Formula  Space group  Case  Functional  Result
Y2Pt  Pnma  r2SCAN structure, axes b < a < c  HSE06  ballistic conductance per unit area across the (111) plane 0.371 ×10¹⁵ S/m²
Ag₃Sb  Pmmn, no. 59  r2SCAN-optimized geometry with lattice parameters a < c < b  PBEsol  ballistic conductance per unit area across the (111) plane 0.339 ×10¹⁵ S/m²
Sc3Ni4Ge4  Immm  r2SCAN structure, axes a < b < c  PBEsol  ballistic conductance per unit area across the (001) plane 0.337 ×10¹⁵ S/m²; ballistic conductance per unit area across the (100) plane 0.416 ×10¹⁵ S/m²; ballistic conductance per unit area across the (010) plane 0.276 ×10¹⁵ S/m²; ballistic conductance per unit area across the (110) plane 0.386 ×10¹⁵ S/m²; ballistic conductance per unit area across the (101) plane 0.410 ×10¹⁵ S/m²; ballistic conductance per unit area across the (011) plane 0.297 ×10¹⁵ S/m²
LuNi  Pnma  r2SCAN structure, axes b < c < a  LAK  ballistic conductance per unit area across the (001) plane 0.382 ×10¹⁵ S/m²; ballistic conductance per unit area across the (100) plane 0.558 ×10¹⁵ S/m²; ballistic conductance per unit area across the (010) plane 0.640 ×10¹⁵ S/m²; ballistic conductance per unit area across the (110) plane 0.662 ×10¹⁵ S/m²; ballistic conductance per unit area across the (101) plane 0.461 ×10¹⁵ S/m²; ballistic conductance per unit area across the (011) plane 0.556 ×10¹⁵ S/m²